{"compound": "FeAl6Si2", "space_group": "#189", "method": "MACE-MPA-0 (machine-learned potential)", "bulk modulus K [GPa]": 90}